First-principles data

| Crystal | Space group | System | Method | Remark | Surface energy [J/m2] |
|---|---|---|---|---|---|
| corundum-type In2O3 | R-3c | (0001) surface, 7.4 Å film | MACE-MPA-0+D3(BJ) (machine-learned potential) | - | 1.38 |
| GaAl | Aem2 | (100) surface, 18.3 Å film | r2SCAN+D3(BJ) | doubtful: it includes the strain energy of another functional's geometry | 1.02 |
| In2NAs | No. 156 | (11-20) surface plane, t_film = 3.9 Å | PET-OMat-S (machine-learned potential) | - | 0.21 |
| MnP-type NiSi | No. 62 | (001) surface plane, t_film = 11.3 Å | DFT-LDA | doubtful: it includes the strain energy of another functional's geometry | 2.23 |
| CdHgTe2 | P3m1 | (11-20) surface, 4.5 Å film | PET-OMAD-S (machine-learned potential) | - | 0.17 |
| ZrGeO4 | No. 12 | (100) surface plane, t_film = 11.2 Å | DFT (r2SCAN) | - | 0.67 |
| K2SnTe3 | No. 64 | (001) surface plane, t_film = 8.8 Å | AM05 | doubtful: it includes the strain energy of another functional's geometry | 0.18 |
| GaAl4As5 | I-4 | (100) surface, 13.5 Å film | DFT (PBEsol) | - | 1.28 |